Calculated properties

MgCdGe2Bi2As2 in C2 by TM (remark: doubtful: it includes the strain energy of another functional's geometry) → ΔE_mix vs. I-4 MgCdGe2As4 and I-4 MgCdGe2Bi4 25.09 meV per atom